| Crystal | System | Method | Distance from the Ir atom to its nearest neighbour, S (charge +3) [Å] | Displacement of the Ir atom from the lattice site (charge +3) [Å] | Distance from the Ir atom to its nearest neighbour, S (charge +2) [Å] | Displacement of the Ir atom from the lattice site (charge +2) [Å] | Distance from the Ir atom to its nearest neighbour, S (charge +1) [Å] | Displacement of the Ir atom from the lattice site (charge +1) [Å] |
|---|---|---|---|---|---|---|---|---|
| zinc-blende cadmium sulfide | substitutional Ir impurity at the Cd site (Ir_Cd) | DD-RSH-CAM | 2.20 | 0.03 | 2.24 | 0.09 | 2.29 | 0.01 |